Calculations on the monoclinic AlAgTeSe(010) surface (space group Cc, no. 9) (top layer AlSe, then AgTe, from the bulk band edges) with DFT-HSE06 yield an EA of 3.82 eV.
With r2SCAN with HSE06 band edges, we obtain for a Si antisite on the Sn site (SiSn) in tetragonal SnZn2SiP4 (space group I-4, no. 82) (Δμ at the growth limit of lowest defect ΔH_f) a defect formation energy at the valence band maximum (q = 0) of 0.14 eV.
With DFT-r2SCAN, we obtain for Ca_i diffusion in orthorhombic yttrium fluoride (space group Pnma, no. 62) (orthorhombic, +2 charge state) a migration barrier along [0 1 0] of 0.88 eV and an upper limit of the migration energy for three-dimensional diffusion of 1.85 eV.
Calculations on the monoclinic TaInSrO5(110) surface (space group C2/c, no. 15) (top layer O, then SrIn, O and O, from the bulk band edges) with DFT-r2SCAN yield an ionization potential of 6.04 eV.
With r2SCAN with HSE06 band edges, we obtain for a N antisite on the Si site (NSi) in chalcopyrite beryllium silicon nitride a 300 K emission peak width (FWHM) for capture of a VBM hole by the 0 charge state of 0.67 eV.
With DFT-r2SCAN, we obtain for H_i diffusion in indium oxide (bixbyite, +1 charge state) (remark: this method missed its lab check) a three-dimensional diffusion barrier of 0.81 eV.
With r2SCAN+rVV10 with HSE06 band edges, we obtain for a H interstitial (H_i) in monoclinic MgPSeS2 (space group C2/m, no. 12) (Δμ at the growth limit of lowest defect ΔH_f) a defect formation energy at mid-gap of 1.81 eV.
Calculations on TaV2O6 (space group P42/mnm) with DFT-r2SCAN yield a computed full band gap of the gapped spin channel of 3.04 eV.
Calculations on the tetragonal NbTiN2(001) surface (space group P4/mmm, no. 123) (top layer NbN, then TiN) with DFT-r2SCAN yield a workfunction of 2.76 eV.
With r2SCAN with HSE06 band edges, we obtain for interstitial N in Ga2AlN3 (space group Imm2) (in the growth that favours it most) a defect formation energy at mid-gap of 5.48 eV.
Calculations on rhombohedral PaOBr2 (space group R3m, no. 160) with r2SCAN+rVV10 yield a Fermi-level density of states g(E_F) in the presence of SOC of 0.11 per eV per atom.
Calculations on the (001) surface of UAsP (space group P4/nmm) (ending in half a plane of As over U) with DFT-r2SCAN yield a specific surface energy of 0.66 J/m2.
With DFT-r2SCAN, we obtain for the monoclinic MnAgS2(10-1) surface (space group C2/m, no. 12) (top layer S, then AgMn) a specific surface energy of 0.30 J/m2.
With DFT-r2SCAN, we obtain for the monoclinic Tb5S7(010) surface (space group C2/m, no. 12) (top layer Tb5S7, then Tb5S7) a specific surface energy of 1.17 J/m2.
With r2SCAN with HSE06 band edges, we obtain for Er substituting for Sr (ErSr) in orthorhombic Al6Sr2O11 (space group Pnnm, no. 58) (Wyckoff position 4g (0.04, 0.15, 0)) (remark: further charges may be stable) a number of unpaired non-4f electrons (q = +1) of 0.00 and a number of unpaired non-4f electrons (q = 0) of 1.
Calculations on Re substituting for Mo (ReMo) in trigonal Mo2Se3S (space group P3m1, no. 156) (Wyck. 1b, frac. coords. 1/3 2/3 0.49) with r2SCAN+rVV10 with HSE06 band edges (remark: further charges may be stable) yield a number of unpaired spins in charge state +1 of 0.00 and a number of unpaired spins in charge state 0 of 1.
Calculations on a Sb antisite on the Li site (SbLi) in monoclinic lithium orthoantimonate (space group P2/c, no. 13) (2e position (0, 0.07, 0.25), grown under conditions most conducive to this defect) with r2SCAN with HSE06 band edges (remark: further charges may be stable) yield a defect formation energy at the valence band maximum (q = +4) of -8.56 eV, a defect formation energy at the valence band maximum (q = +3) of -5.87 eV and a defect formation energy at the valence band maximum (q = +2) of -3.79 eV.
Calculations on a self-localized hole in monoclinic Ti7Zr5O24 (space group Pc, no. 7) with DFT-r2SCAN yield an energy gain upon self-trapping of 0.58 eV, a height of the level above the top of the valence band of 1.55 eV, a distortion energy E_dist of 0.97 eV and a hopping barrier of 0.22 eV.
Calculations on Al on Zn's site in Cu2ZnSnSe4 (space group I-42m) (in the growth that favours it most) with r2SCAN with HSE06 band edges yield a defect formation energy at mid-gap of 0.25 eV.
With r2SCAN with HSE06 band edges, we obtain for a native N interstitial (N_i) in orthorhombic TaZn2N3 (space group Cmc21, no. 36) a (+/2+) level relative to the valence band maximum of 0.54 eV, a (+/2+) level's depth below the conduction band minimum of 2.95 eV, a (0/+) level relative to the valence band maximum of 1.38 eV, a donor ionization energy (0/+) of 2.11 eV, an acceptor ionization energy (-/0) of 2.26 eV and a (-/0) level's depth below the conduction band minimum of 1.24 eV.
With r2SCAN+rVV10, we obtain for the tetragonal Sr5TeSe4(310) surface (space group I4/m, no. 87) (top layer Sr, then Sr3TeSe4, from the bulk band edges) an EA of 2.32 eV.
With DFT-r2SCAN, we obtain for the trigonal WPdBaO6(11-22) surface (space group P312, no. 149) (top layer half a layer of O, then O, half a layer of O and BaPdW) a shift of the outer O atoms toward the vacuum, relative to the slab midplane of 0.00 Å.
With DFT-HSE06, we obtain for a Ge-site vacancy (VGe) in clinopyroxene MgCaGe2O6 (remark: further charges may be stable) a (2-/-) level relative to the valence band maximum of 3.39 eV, a (2-/-) level's depth below the conduction band minimum of 1.78 eV, a (4-/2-) level relative to the valence band maximum of 3.60 eV and a (4-/2-) level's depth below the conduction band minimum of 1.57 eV.
Calculations on Mg substituting for Ga (MgGa) in tetragonal GaAgSiSe4 (space group I-4, no. 82) with DFT-HSE06 yield an acceptor ionization energy (-/0) of 0.14 eV and a (-/0) level's depth below the conduction band minimum of 2.50 eV.